First-principles data

- F_O in amorphous In-Zn oxide (In:Zn = 1:5): r2SCAN (remark: a learned potential made the glass; not checked against measurements; a lower hop is often missed; one hop doesn't show how mobile it is; the sites that gave a value needn't be typical) site-to-site σ of the lowest single-hop barrier, F moving in charge state +1 0.42 eV
- O_i in a-In-Ga-O (In:Ga = 1:5): HISS (remark: a learned potential made the glass; not checked against measurements; it may sooner change its charge at most sites; a lower hop is often missed) standard deviation over sites of the lowest single-hop barrier (charge 0, the O-O bond passes to another pair of O) 0.25 eV